Simulation summary

At the GGA-PBEsol level, a neutral Sb vacancy in Sc3Zr3MnSb2 (P-62m) (27-atom cell, from the pure elements) (remark: doubtful: it relaxed to a cell whose proportions differ from the given one's by over 8%) shows a defect formation energy of 3.71 eV.
According to MACE-MPA-0 (machine-learned potential), Ni2 V3 (I4/mmm) has a G$_H$ of 42.02 GPa, a Young's modulus (Voigt–Reuss–Hill average) of 116.4 GPa, an elastic tensor component C$_{11}$ of 292.3 GPa, an elastic tensor component C$_{12}$ of 90.82 GPa, an elastic tensor component C$_{13}$ of 120.7 GPa and an elastic tensor component C$_{33}$ of 275.7 GPa.
According to r²SCAN, the (110) facet of In1 Ni1 Ti1 Zn1 (F$\bar{4}$3m) (slab thickness = 6.6 Å) has a density of states N(E) averaged over approximately E$_F$ ± 0.2 eV of 0.738 states/eV per atom.
According to HSE06, the Vac$_{Co}^{×}$ defect in Co1 Ru1 Sc6 (I4/mmm) (32-atom supercell) has a density of states N(E) averaged over approximately E$_F$ ± 0.4 eV of 0.579 states/eV per atom, a spin polarization around the Fermi energy of 44.21 % and a max. atomic spin moment m$_s$ of 1.586 Bohr magnetons.
At the r²SCAN level, the P$_{Te}$ defect (3-fold site) in Fe3 Te4 (R$\bar{3}$) (on 1 of 16 sublattice sites) shows a substitution energy E$_{sub}$ of 0.42 eV.
According to r2SCAN+rVV10, the (100) facet of Ag1 Pt4 (I4/m) (slab thickness = 9.4 Å) has a density of states N(E) averaged over approximately E$_F$ ± 0.2 eV of 1.384 states/eV per atom.
At the HSE06 level, the (110) facet of Cu1 Ga1 Zr1 (F$\bar{4}$3m) (slab thickness = 12.5 Å) shows a density of states N(E) averaged over approximately E$_F$ ± 0.2 eV of 0.282 states/eV per atom.
According to HSE06, the S$_{O}$ defect (site 1 of 3) in Ca1 O4 Se1 (Cmce) (on 1 of 16 sublattice sites) has a substitution energy E$_{sub}$ of 2.63 eV.
According to r²SCAN, Co6HfZr2Si6 (Fmmm) has an enthalpy of formation of -0.74 eV atom⁻¹.
According to rMS-RPBEl, Co substituting for Cr in WCr4Al (F-43m) (1 in 16) (remark: doubtful: it includes the strain energy of another functional's geometry) has a substitution energy E$_{sub}$ of 0.28 eV.
At the HSE06 level, Cu1 Mg2 Ni1 (Fm$\bar{3}$m) (remark: doubtful: it includes the strain energy of another functional's geometry) shows an enthalpy of formation of -0.12 eV atom⁻¹.
At the MEAM (force field) level, Co1 Fe1 Ni1 (P4/mmm) shows an atomic volume of 11.3 Å3/atom.
At the HSE12 level, the (11$\bar{2}$0) facet of Ce1 O6 Ti2 (P$\bar{3}$1m) (slab thickness = 7.6 Å) (remark: doubtful: it includes the strain energy of another functional's geometry) shows a surface energy γ of 1.14 J m-2.
According to vdW-DF2, B2 C1 W2 (Imm2) has a density of states N(E) averaged over approximately E$_F$ ± 0.4 eV of 0.397 states/eV per atom.
At the r²SCAN level, Ba1 Pt1 Ti1 (P4/nmm) shows a unit cell dimension a of 4.549 Å, a c-axis length of 7.718 Å, a density of 7.907 g/cm3, an average nearest-neighbor distance of 2.895 Å and a smallest interatomic separation of 2.573 Å.
At the HSE06 level, the W$_{Nb}$ defect in Al1 Ir2 Nb1 Sr1 (I$\bar{4}$m2) (on 1 of 5 sublattice sites) (remark: doubtful: it includes the strain energy of another functional's geometry) shows a substitution energy E$_{sub}$ of 1.21 eV.
At the HSE06 level, the Vac$_{N}^{×}$ defect (site 3 of 3) in As1 Ga6 N3 P2 (Pm) (24-atom supercell) shows a density of states N(E) averaged over approximately E$_F$ ± 0.4 eV of 0.100 states/eV per atom.
At the r2SCAN+D4 level, Ag6ZnGa (P4/mmm) shows a density of states N(E) averaged over approximately E$_F$ ± 0.4 eV of 0.278 states/eV per atom.
At the GGA-PBEsol level, Ba1 Co4 Rh4 Sn8 Sr3 (I4mm) shows a density of states N(E) averaged over approximately E$_F$ ± 0.4 eV of 0.767 states/eV per atom, a highest Γ-point phonon frequency of the simulation cell of 238.2 1/cm and a mixing energy relative to BaRhCoSn$_2$ and SrRhCoSn$_2$ in the P4/nmm structure of 1.194 meV atom⁻¹.
According to PET-OMat-S (machine-learned potential), Cu2 La1 Ni1 (R3m) has an enthalpy of formation of -0.22 eV atom⁻¹.
At the GGA-PBEsol level, the (100) facet of S1 Ti1 (I4$_1$md) (slab thickness = 11.2 Å) shows a surface energy γ of 2.13 J m-2.
According to r2SCAN+rVV10, the Sb$_{Se}$ defect (site 2 of 5) in Mo2 Nb2 S3 Se5 (P3m1) (on 1 of 15 sublattice sites) has a density of states N(E) averaged over approximately E$_F$ ± 0.4 eV of 0.568 states/eV per atom.
According to HSE06, Ca1 Hg1 P2 Sr1 (Cmc2$_1$) has a computed band gap of 1.17 eV.
At the PET-OMAD-S (machine-learned potential) level, the (11-20) surface of Nb4InC2Se (P-6m2) (6.5 Å film) shows a surface energy γ of 2.12 J m-2.